{"compound": "NiSi", "space_group": "Pnma", "system": "Sb on Ni's site", "method": "RPBE + defect scattering theory", "remark": "not checked against measurements", "average residual resistivity per at.% over crystal directions, dilute limit [μΩ cm per at.%]": 23.2}
{"compound": "bare RuAl(110) surface", "system": "Cl atom (bonded to Al, and to Ru of the surface; one of 2 alike) of intact adsorbed AlCl3, coverage 1.00 per nm²", "method": "r2SCAN on r2SCAN+rVV10 geometries", "remark": "at best metastable, as a reacted form is lower", "ground-state Bader charge of Cl [e]": -0.72, "q_Bader(Cl) with the core hole (hole charge included) [e]": -0.09, "core-hole-induced increase in the adsorbate's Bader electron count (overestimates CT)": 0.52}
{"compound": "CrB-type VB", "space_group": "Cmcm", "system": "(010) top surface, current along [001], single crystal with fully diffuse surfaces", "method": "r2SCAN + a Boltzmann size-effect model", "remark": "not checked against measurements; its bulk resistivity comes from a calculation that missed its lab check", "thin-film resistivity at 295 K and 5 nm thickness [micro-ohm cm]": 19.9, "thin-film resistivity at 295 K and 10 nm thickness [micro-ohm cm]": 14.7, "thin-film resistivity at 295 K and 20 nm thickness [micro-ohm cm]": 11.8}
{"compound": "otherwise H-covered Si(001)-2×1 with its in-plane lattice constant strained by +1.5%", "system": "reaction Cl* + H* → HCl(g) (recombinative desorption) with one atom from each of two neighbouring top atoms that aren't dimerised (SiH-Cl and SiH-H), 2.44 nm² cell", "method": "HSE06-D3(BJ)//r2SCAN+rVV10", "remark": "not checked against measurements", "reaction energy to the separated products [eV]": 0.96, "reaction energy to the adsorbed products, before desorption [eV]": 0.78, "ΔE_des of the gaseous product [eV]": 0.18}
{"compound": "pristine W(110)", "system": "tetrakis(tert-butoxo)hafnium adsorbed on a full inhibitor layer of butylphosphonic acid (bound by BuPO3H2 → PC4H10O3* + ½ H2; 5.4 per nm²), less one molecule per cell,, 1.48 nm² cell", "method": "optB88-vdW//r2SCAN+rVV10", "remark": "not checked against measurements; the reference layer relaxed to a lower form", "molecular ΔE_ads (negative for binding) [eV]": -1.14}
{"compound": "reaction Mo(CH3NCH2)* → Mo* + CH3NCH2* on Si-terminated hexagonal MoSi2(10-11)", "method": "optB88-vdW//rev-vdW-DF2", "remark": "the same calculation in rev-vdW-DF2 missed its lab check; the surface itself rearranges", "transition-state energy relative to the adsorbed reactant [eV]": 0.94}
{"compound": "an isolated pair of neutral Be and Cd atoms", "system": "lowest electronic state found, spin-unrestricted", "method": "scalar-relativistic MP2", "remark": "unlike r2SCAN's", "number of unpaired electrons (nα − nβ) at r = 1.6 Å": 0.00, "number of unpaired electrons (nα − nβ) at r = 1.8 Å": 0.00}
{"compound": "InAs (F-43m) with Si on 6.25% of the In sites (1.1×10²¹ cm⁻³)", "system": "periodic array of neutral dopants, at the undoped r2SCAN+rVV10 lattice, no spin-orbit coupling", "method": "r2SCAN", "remark": "the same calculation in HSE06 missed its lab check", "BM shift (undoped host, RBA, same electron density n) [eV]": 1.569, "optical effective mass m*_opt from rigidly filling the undoped host's conduction band with as many electrons [m0]": 0.256, "unscreened plasmon energy of the undoped host at matched electron density in the rigid-band approximation (RBA) [eV]": 2.45}
{"compound": "coincidence interface of NiAl(110) with N-terminated wurtzite AlN(000-1)", "system": "matched at 8:11 surface cells, rotated by 12.4°, AlN strained by 3.7% and -2.7%", "method": "PBEsol", "remark": "the same calculation in r2SCAN missed its lab check; an idealized interface; the partner is strained, as a thick film wouldn't be; a lower structure may exist; depends a little on the partner's thickness", "work of adhesion (W_adh) [J/m²]": 3.69}
{"compound": "the gas-phase dissociative electron attachment e⁻ + SiMe3(OH) → SiMe2(OH) + CH3⁻", "method": "ωB97M-V//ωB97X-D3(BJ)", "remark": "not checked against measurements", "thermodynamic energy threshold E_thr at 0 K [eV]": 4.00}
{"compound": "InGaZnO4 in the amorphous state", "system": "O atom (bonded to 2 In, 1 Ga and 1 Zn; 3.74 Å from the defect) at interstitial H (charge +1; as a hydroxyl; nearest metals Zn at 2.2 Å, Ga at 2.4 Å, In at 2.7 Å, Ga at 2.8 Å and In at 2.9 Å)", "method": "r2SCAN", "remark": "not checked against measurements; a learned potential made the glass; without the cell's charged background, about 0.2 eV higher per unit of positive charge; with the core hole its sign may differ", "O 1s binding energy shift without final-state effects, relative to the O average in the defect-free film [eV]": 0.26, "initial-state O 1s core-level shift (CLS) from the same atom's binding energy in the pristine structure [eV]": 0.14}
{"compound": "amorphous In-Ga-Zn oxide (In:Ga:Zn = 4:2:3)", "system": "In atom (bonded to 6 O; 3.67 Å from the defect) at an O vacancy (charge +2; the missing O was bonded to 4 In; nearest metals In at 2.3 Å, In at 2.3 Å, In at 2.6 Å, In at 2.6 Å and In at 3.3 Å)", "method": "r2SCAN", "remark": "such values missed their lab check, which had only other elements; a learned potential made the glass", "¹¹⁵In NMR quadrupolar coupling parameter C_Q [MHz]": -283, "electric field gradient asymmetry parameter": 0.85}
{"compound": "adsorbate-free (111) surface of CoSi2 with Si/Co/Si as its top three atomic layers", "system": "surface Si atom (bonded to 4 Co; 2.9 Å below the surface's top heavy atom; one of 9 alike)", "method": "RPBE ΔSCF on r2SCAN+rVV10 geometries", "remark": "its lab check passed, but had no case like this", "Si 2p3/2 binding energy (referenced to the Fermi level, calibrated to one measured line) [eV]": 99.44, "EB(Si 2p3/2) − EB(substrate Si 2p3/2) [eV]": -0.05}
{"compound": "fluorinated monoclinic ZrO2(-111), with 18.0 F per nm²", "system": "etch step *ZrF4 + HCl(g) → *ZrF4-Cl + H (on 1 O) (HCl splitting its H-Cl bond), at a site with one Zr that starts bonded to O at 1.97, O at 1.99, O at 2.24, F at 2.02, F at 2.07, F at 2.16 and F at 2.36 Å, 1.33 nm² cell", "method": "HSE06-D3(BJ)//r2SCAN+rVV10", "remark": "not checked against measurements; a lower path may exist; the product is barely a minimum; the saddle may be that of another motion; the surface is metastable, as it has a lower form", "energy barrier for the reverse reaction [eV]": 0.00}
{"compound": "AlN:Sc (16.7 cat%), layered hexagonal structure with the layers fixed flat", "system": "clamped to the wurtzite phase's (0001) plane at 0% biaxial strain, one quasi-random Al40Sc8N48 cell", "method": "r2SCAN+rVV10", "remark": "not checked against measurements", "lattice constant a [Å]": 3.180, "c lattice parameter [Å]": 4.444}
{"compound": "AsNb", "space_group": "I4_1md", "system": "free-standing (001) nanofilm (thickness 1.18 nm), 8 atomic layers, unlike faces with the top one Nb-terminated, with 8.3 H atoms/nm² adsorbed in an ordered layer on the top face", "method": "RPBE on rescaled r2SCAN geometries", "remark": "functionals differ widely on its moments", "max. site magnetic moment [Bohr magnetons]": 0.00}
{"compound": "gas-phase dissociative electron attachment e⁻ + AlH2(OMe) → AlH(OMe) + H⁻", "method": "ωB97M-V//ωB97X-D3(BJ)", "remark": "not checked against measurements", "thermodynamic energy threshold E_thr at 0 K [eV]": 2.88}
{"compound": "alpha-quartz O2Si", "system": "interstitial oxygen adjacent to tin replacing silicon, charge +2, spin 1, about C1 symmetry, nucleus: O with 1 Si at 1.62 Å and 1 Sn at 1.94 Å, 2.61 Å from the atom with the most spin", "method": "DD-PBE0 on HSE06 geometries", "isotropic hyperfine parameter a for ¹⁷O [MHz]": -2.34, "A_dip(¹⁷O) (A∥ = A_iso + 2A_dip) [MHz]": -1.69, "CQ(¹⁷O) [MHz]": -5.98, "atomic spin population (Voronoi partitioning) [electrons]": 0.014}
{"compound": "bare α-Al2O3(0001)", "system": "surface Al atom (bonded to 3 O, and to C of the adsorbate; 0.7 Å above the adsorbate-free surface's top heavy atom) beside reacted SiMe3F (split into C2H6FSi (on Al and O) and CH3 (on Al)), coverage 0.73 per nm²", "method": "r2SCAN+rVV10", "remark": "other products may be lower", "smallest bonded Al–O distance [Å]": 1.73, "largest bond length d(Al–O) [Å]": 1.93, "d(Al–C_ads) [Å]": 1.97}
{"compound": "CH2C(O)CHCCHC adsorbate on Ru(0001)", "method": "RPBE//rev-vdW-DF2", "remark": "the same calculation in rev-vdW-DF2 missed its lab check", "formation energy w.r.t. CH4(g) + H2O(g) + H2(g) [eV]": 7.77}
{"compound": "beta-N4Si3", "system": "lead replacing silicon, charge 0", "method": "r2SCAN", "remark": "such values missed their lab check", "initial-state N 1s core-level binding energy shift relative to the pristine crystal for an atom 3.2 Å from the defect center [eV]": 0.23, "mean initial-state N 1s binding energy shift of 2 atoms at 3.4 Å from the defect centre, relative to the pristine crystal [eV]": 0.21}
{"compound": "wurtzite GaN alloyed with Mg and Si at 16.7% and 16.7% of the cation sites, respectively", "system": "stress-free, one quasi-random Ga32Mg8Si8N48 cell", "method": "PBEsol", "remark": "the same calculation in r2SCAN+rVV10 missed its lab check", "optical dielectric constant normal to the c-axis": 5.47, "high-frequency relative permittivity ε∞ along c": 5.66}
{"compound": "gaseous TaF(OH)", "system": "name: fluoro(hydroxo)tantalum", "method": "ωB97X-D3(BJ)", "remark": "a ground state's spin is unsure", "Ta partial atomic charge (Hirshfeld) [e]": 0.43, "F partial atomic charge (Hirshfeld) [e]": -0.27, "Hirshfeld charge on the hydroxyl group [e]": -0.16, "Hirshfeld spin population on the Ta atom": 2.97, "Hirshfeld spin population on the F atom": 0.01, "integrated spin density on the OH ligand (Hirshfeld partitioning)": 0.02}
{"compound": "amorphous indium gallium zinc oxide (In:Ga:Zn = 5:1:6 in atomic ratio) with interstitial oxygen", "system": "at a site where it rests at charge 0 as a peroxide ion, with O bonded to Zn at 2.04 Å, In at 2.22 Å, and O bonded to In at 2.36 Å, In at 2.44 Å, In at 2.47 Å", "method": "DD-PBE0", "remark": "a learned potential made the glass; not checked against measurements, and a related check on crystals missed; a single hole may be bound too weakly; one site in one model; includes a lasting rearrangement of the glass", "charge-state transition level (0/−1) under the CBM [eV]": 0.60, "charge-state transition level (−1/−2) under the CBM [eV]": 1.58, "charge-state transition level (0/−1) referenced to the VBM [eV]": 2.37, "charge-state transition level (−1/−2) referenced to the VBM [eV]": 1.39}
{"compound": "HF adsorbate on the silicon-terminated (111) face of TiSi2 in the C54 structure", "method": "r2SCAN+rVV10//rev-vdW-DF2", "remark": "the same calculation in rev-vdW-DF2 missed its lab check on binding energies", "harmonic Gibbs free energy of adsorption at 10 Pa and 200 °C [eV]": 0.69, "harmonic Gibbs free energy of adsorption at 10 Pa and 300 °C [eV]": 0.88, "harmonic Gibbs free energy of adsorption at 10 Pa and 400 °C [eV]": 1.06}
{"compound": "tetragonal O3PbTi", "system": "yttrium replacing lead", "method": "HSE06", "remark": "the host's gap is unsure; this method missed its lab check", "charge-state transition level (+1/0) referenced to the VBM [eV]": 2.84, "charge-state transition level (+1/0) under the CBM [eV]": 0.31}
{"compound": "individual H2 molecule on an unsupported, one-atom-thick h-BN membrane perforated by removing one six-atom ring, with each of the 6 rim atoms bonded to one hydrogen atom", "method": "rev-vdW-DF2 on r2SCAN+rVV10 geometries", "remark": "r2SCAN+rVV10 missed its lab check on the few such cases measured; partly strain, at r2SCAN+rVV10's lattice constant", "energy at the top of the permeation barrier, measured from the gas-phase level [eV]": 0.62, "ΔE‡ for passage through the sheet from the physisorption well [eV]": 0.67}
{"compound": "AlN", "space_group": "P6_3mc", "system": "ordered B-for-Al substitution (1 per 6 Al sites), wurtzite structure, neutral Al5BN6 cell of symmetry P31m", "method": "PBEsol", "lattice constant a_avg expressed for the parent unit cell [Å]": 3.030, "average c-axis length normalized to the host unit cell [Å]": 4.833}
{"compound": "Co", "space_group": "P6_3/mmc", "system": "isolated [10-10] nanowire with a diameter of 0.56 nm, made, 10 atoms per repeat", "method": "PBEsol", "remark": "this method missed its lab check on elements' work functions", "work function Φ [eV]": 4.29}
{"compound": "phosphosilicate glass (PSG) with P:Si = 1:8 (Si32P4O74 model)", "system": "reaction P-O + NH3 → P-NH2 + H-O of one molecule with one P-O bond, at the bond with the lowest transition state found", "method": "PBE0-D3(BJ) on r2SCAN+rVV10 geometries", "remark": "barely checked against measurements; the glass is a bond-switching model; probably about 0.2 eV too low, to judge by coupled cluster on molecules; a higher saddle may lie on the way", "ΔE‡ relative to the molecule's lowest minimum beside the bond [eV]": 1.42}
{"compound": "Pca2₁ ZrO2 with 18.8% Ti on the cation sites", "system": "stress-free, one quasi-random Zr26Ti6O64 cell, single domain, axis 1 the long one and 3 along the polarization as counted from fluorite", "method": "PBEsol", "remark": "not checked against measurements", "piezoelectric stress coefficient e31 [C/m²]": -4.58, "piezoelectric stress coefficient e32 [C/m²]": -3.32, "piezoelectric stress coefficient e15 [C/m²]": -0.84, "piezoelectric stress coefficient e24 [C/m²]": 0.72}
{"compound": "Al-doped Σ5 (001) twist grain boundary of bcc Mo", "system": "substituting for Mo, 2.01 solute atoms per nm²", "method": "r2SCAN", "shortest Al–Mo interatomic distance [Å]": 2.56, "change in grain boundary normal expansion with respect to the clean boundary [Å]": -0.01}